First-principles data

r²SCAN+rVV10 predicts that MgSnP2 (I-42d) has a cell volume per atom of 25 A^3/atom.
DFT-r2SCAN gives SmCo2Be2 (I4/mmm) a cell volume per atom of 14 A^3/atom.
r²SCAN+U predicts that Cu6FeSbO8 (C2/m) has a cell volume per atom of 12 A^3/atom.
r²SCAN+U gives K4Fe3GaO8 (Cc) a cell volume per atom of 15 A^3/atom.
DFT-r2SCAN gives GdMoO5 (P21/c) a cell volume per atom of 15 A^3/atom.
r²SCAN+U predicts that TiV2O6 (P-1) has a cell volume per atom of 12 A^3/atom.
DFT-r2SCAN predicts that Ba2CuCoN2 (P21/c) has a cell volume per atom of 21 A^3/atom.
DFT-r2SCAN predicts that Sr7Ru8O24 (P4/mmm) has a cell volume per atom of 12 A^3/atom.
r²SCAN+rVV10 predicts that CsAlSn4S10 (P-1) has a cell volume per atom of 26 A^3/atom.
DFT-r2SCAN gives BeGa2O4 (Fd-3m) a cell volume per atom of 9 A^3/atom.
DFT-r2SCAN gives Pt2ZnGa (I4/mmm) a cell volume per atom of 14 A^3/atom.
r²SCAN+U gives MgCoO3 (Fddd) a cell volume per atom of 10 A^3/atom.
DFT-r2SCAN predicts that BaCaPtAs2 (P21) has a cell volume per atom of 26 A^3/atom.
DFT-r2SCAN predicts that La6VN (P21/m) has a cell volume per atom of 31 A^3/atom.
DFT-r2SCAN gives Cs2TiSe3 (Cmcm) a cell volume per atom of 35 A^3/atom.
DFT-r2SCAN predicts that Mn2RuP (P4/mmm) has a cell volume per atom of 13 A^3/atom.
DFT-r2SCAN gives PdRuMoO6 (C2/c) a cell volume per atom of 13 A^3/atom.
r²SCAN+rVV10 gives HfSn2O6 (P21/c) a cell volume per atom of 12 A^3/atom.
DFT-r2SCAN predicts that Ga2N (P21) has a cell volume per atom of 14 A^3/atom.
r²SCAN+rVV10 predicts that YNiTiS5 (P3) has a cell volume per atom of 20 A^3/atom.
r²SCAN+U gives NaNiMn12Fe3W6O36 (P1) a cell volume per atom of 12 A^3/atom.
r²SCAN+rVV10 predicts that AgRuO(PO4) (Pnma) has a cell volume per atom of 12 A^3/atom.
r²SCAN+rVV10 gives Cu2HgSn2O4 (P1) a cell volume per atom of 13 A^3/atom.
DFT-r2SCAN predicts that SrScO (Cmcm) has a cell volume per atom of 25 A^3/atom.